{"formula": "a-InGaO (In:Ga = 2:1)", "case": "Ga atom (bonded to 6 O at 1.91 to 2.08 Å), defect-free, quenched sample 5", "xc": "DFT (r2SCAN)", "remark": "such values missed their lab check; a learned potential made the glass", "⁷¹Ga NMR quadrupolar coupling parameter C_Q [MHz]": 12.2, "quadrupolar asymmetry parameter ηQ": 0.57}
{"formula": "amorphous Ga-Zn oxide (Ga:Zn = 5:1)", "case": "Ga atom (bonded to 4 O; 3.99 Å from the defect) at an O vacancy with one H 2.0 Å away (charge -1; as H on metal; the missing O was bonded to 3 Ga; the metals nearest to the vacant site are Ga at 1.2 Å, Ga at 1.5 Å, Ga at 2.9 Å, Ga at 3.3 Å and Ga at 3.5 Å)", "xc": "HSE06 on r²SCAN geometries", "remark": "such values missed their lab check; a learned potential made the glass; metals trap two of the electrons; includes a lasting rearrangement of the glass", "⁷¹Ga NMR quadrupolar coupling parameter C_Q [MHz]": 17.5}
{"formula": "amorphous Ga2O3", "case": "Ga atom (bonded to 4 O; 2.85 Å from the defect) at interstitial H (charge -1; as H on metal; nearest metals Ga at 1.5 Å, Ga at 2.5 Å, Ga at 2.8 Å, Ga at 3.2 Å and Ga at 3.4 Å)", "xc": "LAK on r²SCAN geometries", "remark": "such values missed their lab check; a learned potential made the glass; usually not the lowest form at this charge", "⁷¹Ga NMR quadrupolar coupling parameter C_Q [MHz]": 32.8}
{"formula": "amorphous Ga-Zn oxide (Ga:Zn = 2:1)", "case": "Ga atom (bonded to 4 O at 1.82 to 1.91 Å), defect-free, quenched sample 7", "xc": "DFT (r2SCAN)", "remark": "such values missed their lab check; a learned potential made the glass", "⁷¹Ga NMR quadrupolar coupling parameter C_Q [MHz]": 19.9, "quadrupolar asymmetry parameter ηQ": 0.06}
{"formula": "a-InGaO (In:Ga = 1:5)", "case": "Ga atom (bonded to 5 O at 1.83 to 2.31 Å), defect-free, quenched sample 7", "xc": "HSE06 on r²SCAN geometries", "remark": "such values missed their lab check; a learned potential made the glass; the sign means little, as η is near 1", "⁷¹Ga NMR quadrupolar coupling parameter C_Q [MHz]": -11.2}
{"formula": "amorphous In-Ga oxide (In:Ga = 1:1)", "case": "Ga atom (bonded to 4 O; 2.60 Å from the defect) at interstitial H (charge -1; as a hydroxyl; nearest metals Ga at 2.4 Å, Ga at 2.6 Å, Ga at 2.6 Å, In at 2.7 Å and In at 3.4 Å)", "xc": "DFT (r2SCAN)", "remark": "such values missed their lab check; a learned potential made the glass; metals trap two of the electrons, and in HSE06 such forms are almost never as stable as charge +1", "⁷¹Ga NMR quadrupolar coupling parameter C_Q [MHz]": 20.8, "quadrupolar asymmetry parameter ηQ": 0.50}
{"formula": "amorphous multicomponent oxide with In, Ga and Zn cations in a mole ratio of 2:3:1", "case": "Ga atom (bonded to 4 O; 3.39 Å from the defect) at an O vacancy (charge 0; the missing O was bonded to 2 Ga and 1 Zn; nearest metals Ga at 0.9 Å, Ga at 2.0 Å, Zn at 2.2 Å, Zn at 2.9 Å and Ga at 3.2 Å)", "xc": "DFT (r2SCAN)", "remark": "such values missed their lab check; a learned potential made the glass; includes a lasting rearrangement of the glass", "⁷¹Ga NMR quadrupolar coupling parameter C_Q [MHz]": 10.2, "quadrupolar asymmetry parameter ηQ": 0.21}
{"formula": "amorphous multicomponent oxide with In, Ga and Zn cations in a mole ratio of 1:4:1", "case": "Ga atom (bonded to 4 O at 1.82 to 1.85 Å), defect-free, quenched sample 8", "xc": "HSE06 on r²SCAN geometries", "remark": "such values missed their lab check; a learned potential made the glass", "⁷¹Ga NMR quadrupolar coupling parameter C_Q [MHz]": 11.7}
{"formula": "amorphous In-Ga-Zn oxide (In:Ga:Zn = 1:1:2)", "case": "Ga atom (bonded to 4 O; 2.90 Å from the defect) at an O vacancy with one H 3.7 Å away (charge -1; as H on metal; the missing O was bonded to 2 Ga and 1 Zn; the metals nearest to the vacant site are Zn at 1.4 Å, In at 1.9 Å, Zn at 2.3 Å, Ga at 3.0 Å and Zn at 3.3 Å)", "xc": "LAK on r²SCAN geometries", "remark": "such values missed their lab check; a learned potential made the glass; metals trap two of the electrons, and in HSE06 such forms are almost never as stable as charge +1; the sign means little, as η is near 1", "⁷¹Ga NMR quadrupolar coupling parameter C_Q [MHz]": 11.4}
{"formula": "a-GaZnO (Ga:Zn = 1:1)", "case": "Ga atom (bonded to 4 O; 3.86 Å from the defect) at an O vacancy holding one H (charge +1; as H on metal; the missing O was bonded to 2 Ga and 2 Zn; nearest metals Ga at 1.8 Å, Ga at 2.1 Å, Zn at 2.4 Å, Zn at 2.4 Å and Zn at 3.5 Å)", "xc": "LAK on r²SCAN geometries", "remark": "such values missed their lab check; a learned potential made the glass", "⁷¹Ga NMR quadrupolar coupling parameter C_Q [MHz]": -23.8}
{"formula": "amorphous multicomponent oxide with In, Ga and Zn cations in a mole ratio of 3:2:1", "case": "Ga atom (bonded to 4 O; 3.10 Å from the defect) at an O vacancy (charge +2; the missing O was bonded to 2 In, 1 Ga and 1 Zn; nearest metals In at 2.5 Å, Zn at 2.5 Å, In at 2.6 Å, Ga at 3.1 Å and Ga at 3.1 Å)", "xc": "HSE06 on r²SCAN geometries", "remark": "such values missed their lab check; a learned potential made the glass", "⁷¹Ga NMR quadrupolar coupling parameter C_Q [MHz]": 14.6}
{"formula": "a-InGaO (In:Ga = 1:2)", "case": "Ga atom (neighbours O at 1.91, 1.97, 2.04, 2.09 and 2.34 Å; H at 1.65 Å; nearest metal Ga at 3.04 Å; 1.65 Å from the defect) at interstitial H (charge -1; as H on metal; nearest metals Ga at 1.7 Å, Ga at 1.9 Å, In at 3.3 Å, Ga at 3.4 Å and Ga at 3.4 Å)", "xc": "DFT (r2SCAN)", "remark": "such values missed their lab check; a learned potential made the glass; usually not the lowest form at this charge", "⁷¹Ga NMR quadrupolar coupling parameter C_Q [MHz]": -26.9, "quadrupolar asymmetry parameter ηQ": 0.45}
{"formula": "amorphous multicomponent oxide with In, Ga and Zn cations in a mole ratio of 1:2:1", "case": "Ga atom (with a share of the trapped electrons; neighbours O at 1.85, 1.92 and 1.97 Å; nearest metal Zn at 2.44 Å; 1.44 Å from the defect) at an O vacancy with one H 2.4 Å away (charge -1; as H on metal; the missing O was bonded to 3 Ga; the metals nearest to the vacant site are Ga at 1.4 Å, Zn at 2.0 Å, Ga at 2.3 Å, Zn at 3.0 Å and Ga at 3.2 Å)", "xc": "HSE06 on r²SCAN geometries", "remark": "such values missed their lab check; a learned potential made the glass; metals trap two of the electrons, and in HSE06 such forms are almost never as stable as charge +1", "⁷¹Ga NMR quadrupolar coupling parameter C_Q [MHz]": -31.1, "quadrupolar asymmetry parameter ηQ": 0.32}